[r2SCAN] GaAl2N2P (Cm), +2.4% biaxial strain in the (100) plane, other dimensions held: computed band gap Eg = 0.78 eV